Calculated properties

Task: estimate the r2SCAN+rVV10 result for amorphous Ge25Si8S34Se33 (remark: a learned potential made the glass).
Answer: density (d) 3.210 g/cm³, Young modulus 14.9 GPa, average CN 2.65, mean bond distance 2.281 angstrom and formation energy relative to the pure elements -0.307 eV atom⁻¹

Task: estimate the r2SCAN+rVV10 result for amorphous Sn52Ge26In14Zn8 oxide (remark: a learned potential made the glass).
Answer: density (d) 5.903 g/cm³, Young modulus 104 GPa, mean cationic coordination number ⟨CN⟩ 5.38, mean bond distance 2.017 angstrom and formation energy relative to the pure elements -1.72 eV atom⁻¹

Q: What does r2SCAN+rVV10 give for amorphous Ge$_{0.34}$Te$_{0.3}$Ga$_{0.2}$Se$_{0.16}$ (remark: a learned potential made the glass)?
A: The density (d) is 5.240 g/cm³, the Young modulus is 37.4 GPa, the average CN is 3.28, the mean bond distance is 2.594 angstrom and the formation energy relative to the pure elements is -0.141 eV atom⁻¹.

Task: estimate the r2SCAN+rVV10 result for amorphous Hf$_{0.45}$Nb$_{0.29}$La$_{0.18}$Si$_{0.08}$O$_{2.06}$ (remark: a learned potential made the glass).
Answer: density (d) 6.855 g/cm³, Young modulus 102 GPa, mean cationic coordination number ⟨CN⟩ 6.24, mean bond distance 2.139 angstrom and formation energy relative to the pure elements -3.42 eV atom⁻¹

Task: estimate the r2SCAN+rVV10 result for amorphous Si$_{0.42}$Ti$_{0.35}$Ta$_{0.23}$O$_{2.12}$ (remark: a learned potential made the glass).
Answer: density (d) 4.035 g/cm³, Young modulus 75.6 GPa, mean cationic coordination number ⟨CN⟩ 4.65, mean bond distance 1.792 angstrom and formation energy relative to the pure elements -3.06 eV atom⁻¹

Task: estimate the r2SCAN+rVV10 result for amorphous Si$_{0.69}$La$_{0.25}$Zr$_{0.06}$O$_{1.88}$ (remark: a learned potential made the glass).
Answer: density (d) 3.615 g/cm³, Young modulus 68.4 GPa, mean cationic coordination number ⟨CN⟩ 4.86, mean bond distance 1.985 angstrom and formation energy relative to the pure elements -3.21 eV atom⁻¹

Task: estimate the r2SCAN+rVV10 result for amorphous As$_{0.36}$Ge$_{0.34}$Se$_{0.3}$ (remark: a learned potential made the glass).
Answer: density (d) 4.752 g/cm³, Young modulus 32.2 GPa, average CN 3.05, mean bond distance 2.460 angstrom and formation energy relative to the pure elements -0.0297 eV atom⁻¹

Q: What does r2SCAN+rVV10 give for amorphous Al$_{0.7}$Mg$_{0.24}$Y$_{0.06}$O$_{1.38}$ (remark: a learned potential made the glass)?
A: The density (d) is 3.237 g/cm³, the Young modulus is 145 GPa, the mean cationic coordination number ⟨CN⟩ is 4.74, the mean bond distance is 1.906 angstrom and the formation energy relative to the pure elements is -3.21 eV atom⁻¹.

Q: What does a learned potential give for amorphous As$_{0.39}$Te$_{0.371}$Se$_{0.124}$Ge$_{0.115}$?
A: The mass per unit volume is 4.952 g/cm³, the atom density is 31.49 atoms/nm³ and the mean coordination number (MCN) is 2.674.

Q: What does r2SCAN+rVV10 give for amorphous Sn59Zn41 oxide (remark: a learned potential made the glass)?
A: The density (d) is 6.374 g/cm³, the Young modulus is 123 GPa, the mean cationic coordination number ⟨CN⟩ is 5.32, the mean bond distance is 2.050 angstrom and the formation energy relative to the pure elements is -1.71 eV atom⁻¹.

Q: What does r2SCAN+rVV10 give for amorphous Ge$_{0.32}$As$_{0.27}$Te$_{0.27}$S$_{0.14}$ (remark: a learned potential made the glass)?
A: The density (d) is 4.810 g/cm³, the Young modulus is 28.4 GPa, the average CN is 2.90, the mean bond distance is 2.511 angstrom and the formation energy relative to the pure elements is 0.00392 eV atom⁻¹.

Q: What does r2SCAN+rVV10 give for amorphous Si56Al23B21 oxide (remark: a learned potential made the glass)?
A: The density (d) is 2.219 g/cm³, the Young modulus is 59.2 GPa, the mean cationic coordination number ⟨CN⟩ is 3.82, the mean bond distance is 1.612 angstrom and the formation energy relative to the pure elements is -2.89 eV atom⁻¹.

Task: estimate the r2SCAN+rVV10 result for amorphous Hf$_{0.5}$Nb$_{0.38}$Ta$_{0.12}$O$_{2.25}$ (remark: a learned potential made the glass).
Answer: density (d) 7.011 g/cm³, Young modulus 104 GPa, mean cationic coordination number ⟨CN⟩ 5.99, mean bond distance 2.037 angstrom and formation energy relative to the pure elements -3.28 eV atom⁻¹

Q: What does r2SCAN+rVV10 give for amorphous lanthanum silicon oxynitride (La$_{0.88}$Si$_{0.12}$O$_{0.88}$N$_{0.453}$) (remark: a learned potential made the glass)?
A: The density (d) is 6.066 g/cm³, the Young modulus is 78.0 GPa, the mean cationic coordination number ⟨CN⟩ is 5.85, the mean bond distance is 2.426 angstrom and the formation energy relative to the pure elements is -2.82 eV atom⁻¹.

Task: estimate the r2SCAN+rVV10 result for amorphous zirconium hafnium oxynitride (Zr$_{0.69}$Hf$_{0.31}$O$_{0.898}$N$_{0.735}$) (remark: a learned potential made the glass).
Answer: density (d) 6.978 g/cm³, Young modulus 150 GPa, mean cationic coordination number ⟨CN⟩ 6.00, mean bond distance 2.158 angstrom and formation energy relative to the pure elements -2.74 eV atom⁻¹

Q: What does r2SCAN+rVV10 give for amorphous Al82La13Hf5 oxide (remark: a learned potential made the glass)?
A: The density (d) is 4.090 g/cm³, the Young modulus is 137 GPa, the mean cationic coordination number ⟨CN⟩ is 4.95, the mean bond distance is 1.959 angstrom and the formation energy relative to the pure elements is -3.34 eV atom⁻¹.

Task: estimate the a learned potential result for amorphous Al$_{0.5}$La$_{0.41}$Si$_{0.09}$O$_{1.54}$.
Answer: mass per unit volume 4.489 g/cm³, atom density 70.40 atoms/nm³ and mean cationic coordination number 5.357

Q: What does r2SCAN+rVV10 give for amorphous silicon calcium oxynitride (Si$_{0.67}$Ca$_{0.33}$O$_{0.96}$N$_{0.473}$) (remark: a learned potential made the glass)?
A: The density (d) is 2.809 g/cm³, the Young modulus is 107 GPa, the mean cationic coordination number ⟨CN⟩ is 4.67, the mean bond distance is 1.993 angstrom and the formation energy relative to the pure elements is -2.48 eV atom⁻¹.

Task: estimate the r2SCAN+rVV10 result for amorphous Hf$_{0.84}$Zr$_{0.11}$Al$_{0.05}$O$_{1.98}$ (remark: a learned potential made the glass).
Answer: density (d) 8.859 g/cm³, Young modulus 144 GPa, mean cationic coordination number ⟨CN⟩ 6.43, mean bond distance 2.101 angstrom and formation energy relative to the pure elements -3.70 eV atom⁻¹

Q: What does r2SCAN+rVV10 give for amorphous Te$_{0.35}$Ge$_{0.27}$As$_{0.26}$S$_{0.12}$ (remark: a learned potential made the glass)?
A: The density (d) is 4.859 g/cm³, the Young modulus is 24.0 GPa, the average CN is 2.81, the mean bond distance is 2.532 angstrom and the formation energy relative to the pure elements is 0.0186 eV atom⁻¹.

Task: estimate the r2SCAN+rVV10 result for amorphous As23Si7Se70 (remark: a learned potential made the glass).
Answer: density (d) 4.151 g/cm³, Young modulus 14.1 GPa, average CN 2.37, mean bond distance 2.384 angstrom and formation energy relative to the pure elements -0.0872 eV atom⁻¹

Task: estimate the r2SCAN+rVV10 result for amorphous In80Al11Sn9 oxide (remark: a learned potential made the glass).
Answer: density (d) 6.519 g/cm³, Young modulus 117 GPa, mean cationic coordination number ⟨CN⟩ 5.59, mean bond distance 2.122 angstrom and formation energy relative to the pure elements -1.93 eV atom⁻¹

Q: What does r2SCAN+rVV10 give for amorphous silicon aluminum yttrium oxynitride (Si$_{0.77}$Al$_{0.18}$Y$_{0.05}$O$_{0.828}$N$_{0.705}$) (remark: a learned potential made the glass)?
A: The density (d) is 2.935 g/cm³, the Young modulus is 159 GPa, the mean cationic coordination number ⟨CN⟩ is 4.16, the mean bond distance is 1.766 angstrom and the formation energy relative to the pure elements is -2.10 eV atom⁻¹.

Q: What does r2SCAN+rVV10 give for amorphous Hf$_{0.74}$Nb$_{0.14}$Si$_{0.12}$O$_{2.07}$ (remark: a learned potential made the glass)?
A: The density (d) is 7.649 g/cm³, the Young modulus is 128 GPa, the mean cationic coordination number ⟨CN⟩ is 5.92, the mean bond distance is 2.045 angstrom and the formation energy relative to the pure elements is -3.49 eV atom⁻¹.

Task: estimate the r2SCAN+rVV10 result for amorphous Sn$_{0.75}$Ga$_{0.2}$Zn$_{0.05}$O$_{1.85}$ (remark: a learned potential made the glass).
Answer: density (d) 6.385 g/cm³, Young modulus 131 GPa, mean cationic coordination number ⟨CN⟩ 5.61, mean bond distance 2.038 angstrom and formation energy relative to the pure elements -1.78 eV atom⁻¹

Task: estimate the r2SCAN+rVV10 result for amorphous Ga$_{0.67}$Sn$_{0.33}$O$_{1.67}$ (remark: a learned potential made the glass).
Answer: density (d) 5.835 g/cm³, Young modulus 129 GPa, mean cationic coordination number ⟨CN⟩ 5.15, mean bond distance 1.967 angstrom and formation energy relative to the pure elements -1.91 eV atom⁻¹

Q: What does r2SCAN+rVV10 give for amorphous Se$_{0.38}$As$_{0.26}$Ge$_{0.22}$P$_{0.14}$ (remark: a learned potential made the glass)?
A: The density (d) is 4.292 g/cm³, the Young modulus is 24.7 GPa, the average CN is 2.84, the mean bond distance is 2.403 angstrom and the formation energy relative to the pure elements is -0.0353 eV atom⁻¹.

Q: What does r2SCAN+rVV10 give for amorphous As29Ge29Se42 (remark: a learned potential made the glass)?
A: The density (d) is 4.585 g/cm³, the Young modulus is 25.2 GPa, the average CN is 2.86, the mean bond distance is 2.438 angstrom and the formation energy relative to the pure elements is -0.0726 eV atom⁻¹.

Q: What does r2SCAN+rVV10 give for amorphous ZnSnO$_{x}$ (Zn:Sn = 69:31) (remark: a learned potential made the glass)?
A: The density (d) is 5.969 g/cm³, the Young modulus is 101 GPa, the mean cationic coordination number ⟨CN⟩ is 4.75, the mean bond distance is 2.021 angstrom and the formation energy relative to the pure elements is -1.64 eV atom⁻¹.

Task: estimate the r2SCAN+rVV10 result for amorphous Zr$_{0.86}$Al$_{0.14}$O$_{1.93}$ (remark: a learned potential made the glass).
Answer: density (d) 5.266 g/cm³, Young modulus 143 GPa, mean cationic coordination number ⟨CN⟩ 6.29, mean bond distance 2.107 angstrom and formation energy relative to the pure elements -3.60 eV atom⁻¹

Task: estimate the r2SCAN+rVV10 result for amorphous Hf$_{0.54}$Ta$_{0.46}$O$_{2.23}$ (remark: a learned potential made the glass).
Answer: density (d) 8.811 g/cm³, Young modulus 128 GPa, mean cationic coordination number ⟨CN⟩ 6.23, mean bond distance 2.057 angstrom and formation energy relative to the pure elements -3.39 eV atom⁻¹

Task: estimate the r2SCAN+rVV10 result for amorphous Ta$_{0.76}$Zn$_{0.24}$O$_{2.14}$ (remark: a learned potential made the glass).
Answer: density (d) 7.565 g/cm³, Young modulus 99.9 GPa, mean cationic coordination number ⟨CN⟩ 5.35, mean bond distance 1.969 angstrom and formation energy relative to the pure elements -2.81 eV atom⁻¹